Simulation summary

Zr2InC MAX phase, (0001)-plane biaxial strain: +1% by DFT (LDA) (remark: doubtful: the average over energy may be far from the value at the Fermi level itself, and can even change the other way) => density of states within about 0.2 eV of the Fermi level 0.291 states/eV per atom
AuLi2AsTe4 [No. 111], (110)-plane biaxial strain: -2.4% by DFT-PBEsol => density of states within about 0.2 eV of the Fermi level 0.432 states/eV per atom, energy relative to the unstrained cell 3.312 meV/atom, mean in-plane stress, positive in tension -0.624 GPa